First-principles data

Crystal	System	Functional	Remark	Intrinsic-atomic-orbital (IAO) charge of Si (ground state) [e]
SiO2/4H-SiC structure with polar interfaces	Si atom (bonded to 3 C at 1.75 to 1.80 Å; 3.6 Å from the defect's centre; 1.2 Å into the 4H-SiC from the interface at the Si face (0001) of 4H-SiC) at a C dangling bond (backed by three Si, a C adatom over a second-layer C) with N in place of the C (charge 0; 0.3 Å into the amorphous SiO2 from the interface at the Si face (0001) of 4H-SiC) in a stack	DFT-HSE06	one small model of the interface; atoms move off their sites	1.18
SiO2 on Si(110)	Si atom (bonded to 1 H at 1.51 Å, 1 O at 1.68 Å and 2 Si at 2.32 to 2.35 Å; bonded to the added H; 0.3 Å into the Si from the interface) at interstitial H (charge -1; 1.1 Å into the amorphous SiO2 from the interface) in a stack	DFT-HSE06	one small model of the interface	0.52